Na2CuAs (Cmcm, no. 63); DFT-r2SCAN; centre of the most intense infrared absorption band 117 cm^-1; integrated intensity of the strongest infrared absorption band 147 km/mol; infrared intensity sum 626 km/mol; frequency of the highest polar LO mode 306 cm^-1